compound, system, method, remark, Cl 2p3/2 binding energy shift relative to Cl bonded to W in gas-phase WCl6 [eV]
"hydroxylated monoclinic HfO2(-111), with 2.3 terminal OH and 2.3 bridging OH per nm²", "Cl atom (in Cl5W; bonded to W; Cl-W 2.28 Å; one of 2 alike) of reacted WCl6 (split into Cl5W (on Hf and O) and Cl (on Hf)), coverage 0.76 per nm²", PBEsol ΔSCF on r2SCAN+rVV10 geometries, "not checked against measurements; other products may be lower; less sure, as electrons probably drifted into a level that the hole pulls down", -1.34